DFT results

* Ta5CN4 [P-6m2, No. 187]: DFT-PBEsol formation energy per atom -1.14 eV per atom
* Ta2Nb2C3 [R-3m, No. 166]: DFT-PBEsol formation energy per atom -0.64 eV per atom
* PtAlIn3Ga [I2_12_12_1, No. 24]: DFT (r2SCAN) formation energy per atom -0.33 eV per atom
* MnPdNi6 [P-6m2, No. 187]: DFT (r2SCAN) formation energy per atom -0.05 eV per atom
* Fr2NbSeBr5 [I4mm, No. 107]: hybrid DFT (HSE06) formation energy per atom -1.45 eV per atom
* Ti2CuAl4 [R3m, No. 160]: PET-MAD-S 1.6 (machine-learned potential) formation energy per atom -0.09 eV per atom
* Ni12ZnGe3 [Im-3m, No. 229]: MACE-MPA-0 (machine-learned potential) formation energy per atom -0.25 eV per atom
* Cr2Al [P-3m1, No. 164]: DFT (r2SCAN) formation energy per atom 0.04 eV per atom; vs observed: Cr2Al (C11, I4/mmm): formation enthalpy = -32.7 kJ/mol
* MgCd3S3Se [Pmmm, No. 47]: DFT (r2SCAN) formation energy per atom -0.90 eV per atom
* MgZn3S2Te2 [Pm, No. 6]: hybrid DFT (HSE06) formation energy per atom -0.83 eV per atom
* Ta5Mn [Cmmm]: PET-OMat-S (machine-learned potential) formation energy per atom -0.03 eV per atom
* Hf4CN [Cmmm, No. 65]: DFT (r2SCAN) formation energy per atom -1.10 eV per atom
* Ir2Si [Pnma, No. 62]: N12 formation energy per atom -0.61 eV per atom
* Ba3IrC3N3 [P6_3/m, No. 176]: r2SCAN+SOC formation energy per atom -0.82 eV per atom
* Be2Cd2SnPb3As8 [C2, No. 5]: DFT-PBEsol formation energy per atom 0.01 eV per atom
* Zr3Cu4Al2 [C2/m, No. 12]: DFT-PBEsol formation energy per atom -0.28 eV per atom
* CaCu5-type YCo5: DFT-PBEsol formation energy per atom -0.09 eV per atom
* ZrPt2S2Se4 [P3m1]: r2SCAN+D3(BJ) formation energy per atom -0.88 eV per atom
* PtPdNi2Si2Ge2 [Pm, No. 6]: MACE-MPA-0 (machine-learned potential) formation energy per atom -0.46 eV per atom
* Nb2Mo6CN7 [P3m1, No. 156]: PET-OMat-S (machine-learned potential) formation energy per atom -0.60 eV per atom
* AuCu4 [Immm, No. 71]: DFT (r2SCAN) formation energy per atom -0.01 eV per atom
* Ti3CrN4 [R-3m, No. 166]: hybrid DFT (HSE06) (remark: doubtful: it includes the strain energy of another functional's geometry) formation energy per atom -1.55 eV per atom
* Ca4Sb2N [I4/mmm]: r2SCAN-L (remark: doubtful: it includes the strain energy of another functional's geometry) formation energy per atom -1.15 eV per atom
* ZrTi5 [P-62m, No. 189]: r2SCAN+rVV10 (remark: doubtful: it includes the strain energy of another functional's geometry) formation energy per atom 0.03 eV per atom
* CaAg2GeS4 [I222, No. 23]: PBEsol+D3(BJ) (remark: doubtful: it includes the strain energy of another functional's geometry) formation energy per atom -0.75 eV per atom
* TaPd5Al4 [P4/mmm, No. 123]: PET-OMat-S (machine-learned potential) formation energy per atom -0.74 eV per atom
* CsRbCaH4 [Cmcm, No. 63]: hybrid DFT (HSE06) formation energy per atom -0.36 eV per atom
* La5Cu4Zn [P4/mmm, No. 123]: r2SCAN+rVV10 formation energy per atom -0.14 eV per atom
* hexagonal CsVCl3: PET-OMat-S+D3(BJ) (machine-learned potential) (remark: not the ground state) formation energy per atom -1.78 eV per atom
* In3Al2Sb5 [R3m, No. 160]: TPSS (remark: doubtful: it includes the strain energy of another functional's geometry) formation energy per atom -0.07 eV per atom
* AlGaSi2O6 [P31m, No. 157]: DFT (r2SCAN) formation energy per atom -2.67 eV per atom
* Zn5Cd3S2Se4Te2 [Cm]: hybrid DFT (HSE06) formation energy per atom -0.73 eV per atom